DFT results

gaseous AsO2(OH)⁺, doublet, cation of: hydroxodioxoarsenic / ωB97X-D3(BJ) / shortest center-to-ligand As-O distance 1.575 Å / max. central atom-ligand distance d(As-O) 1.720 Å / min ∠O-As-O 102 degrees / maximum O–As–O valence angle 132 degrees
gaseous As(OH)2⁺, singlet, cation of: dihydroxoarsenic / ωB97X-D3(BJ) / shortest center-to-ligand As-O distance 1.683 Å / max. central atom-ligand distance d(As-O) 1.702 Å / O-As-O bond angle 98 degrees